ring-opening step C6(ring, ad) → C6(chain, ad) at the Rh(111) surface, chain-C6: a chain of bare carbon atoms, ring-C6: a ring of bare carbon atoms | rev-vdW-DF2 (remark: not checked against measurements) | reaction energy E_rxn, non-interacting separate adsorbates: -0.28 eV
amorphous Si₃N₄ with 4.3×10¹⁴ cm⁻² NH₂ and 4.3×10¹⁴ cm⁻² NH, reaction [C4H7O2]* + MoO2Cl2 → Cl* + [C4H7O2]MoO2Cl at a full inhibitor layer of butanoic acid (bound by nPrCOOH + NH2* → C4H7O2* + NH3; 4.3 per nm²), less one molecule per cell,, 1.16 nm² surface unit cell | rev-vdW-DF2//r²SCAN+rVV10 (remark: not checked against measurements; its edge-sharing tetrahedra may be unusually reactive; one patch of a glass that a learned potential made; the slab has a lower form) | adsorbed-product state energy with respect to the isolated reactants: -0.06 eV | overall reaction energy, separated reactants to separated products: 0.58 eV
a-Al₂O₃ (7.2 OH/nm²), reaction [C2F3O2]* + MoO2Cl2 → Cl* + [C2F3O2]MoO2Cl* at a full inhibitor layer of CF3COOH (bound by CF3COOH + OH* → C2O2F3* + H2O; 3.6 per nm²), 1.11 nm² surface unit cell | HSE06-D3(BJ)//r²SCAN+rVV10 (remark: not checked against measurements; a chelated product may be lower; one patch of a glass that a learned potential made; other bonds change too; the slab has a lower form) | adsorbed-product state energy with respect to the isolated reactants: 0.32 eV
adsorbed SiF + adsorbed H → adsorbed HF + adsorbed Si over W(110) | optB88-vdW//rev-vdW-DF2 (remark: not checked against measurements) | reaction energy E_rxn, non-interacting separate adsorbates: 1.94 eV
surface dissociation step CHNH* + * → CNH* + H* on Al/Co-terminated CoAl(110) | RPBE//rev-vdW-DF2 (remark: not checked against measurements) | reaction energy E_rxn, non-interacting separate adsorbates: -0.05 eV
a-SiN:H with 20 at.% H (Si₄₄N₆₂H₂₆ model), reaction Si-H + H2O → Si-OH + H2 of one molecule with one Si-H bond, single representative bond, r = 1.48 Å, attacked Si: r(Si-H) = 1.48 Å, r(Si-N) = 1.73/1.74/1.81 Å, leaving H: bound to 1 Si | r²SCAN+rVV10 (remark: this method missed its lab check on reaction energies; the glass is a bond-switching model) | energy of reaction (referenced to the free gas and pristine glass, with the byproduct desorbed to the gas phase, negative when favorable): -1.08 eV
Mo(c-C(CHCH₃)CHCHCHCHCH)* → Mo* + c-C(CHCH₃)CHCHCHCHCH* on Mo(110) | r²SCAN+rVV10//rev-vdW-DF2 (remark: this method puts whole depositions too far uphill) | reaction energy E_rxn, non-interacting separate adsorbates: -0.16 eV
a-HfO₂ (6.7 OH/nm²), reaction [CH3O3S]* + HfCp(NMe2)3 → NMe2* + [CH3O3S]Hf(C5H5)(NMe2)2* (HfCp(NMe2)3 = (cyclopentadienyl)tris(dimethylamido)hafnium) at a full inhibitor layer of methanesulfonic acid (bound by MeSO3H + OH* → CH3SO3* + H2O; 4.2 per nm²), less one molecule per cell,, 1.19 nm² surface unit cell | r²SCAN+rVV10 (remark: not checked against measurements; one patch of a glass that a learned potential made; the reference layer relaxed to a lower form) | adsorbed-product state energy with respect to the isolated reactants: -0.49 eV